DFT results

AgKSb2S4 (C2), (1 0 0) slab, 17.1 Å film by PBE+D3 → ionization potential 4.95 eV
face-centered cubic Ru, (1 1 1) slab, 13.2 Å film by LDA → work function 5.34 eV [observed: Ru (P63/mmc): work function 4.6 eV (metallic Ru on electrode surface)]
2H-CdI2, freestanding sheet, 2 layers by PBE+D3(BJ) → electron affinity 3.89 eV
Zn2SnGeO6 (R3) by GGA-PBE → density 6.235 g/cm³, mean distance to the nearest neighbour 1.974 Å, lattice constant a 5.227 Å, lattice constant c 14.12 Å, mean distance from Sn to its 6 nearest neighbours 2.094 Å, mean distance from Ge to its 6 nearest neighbours 1.949 Å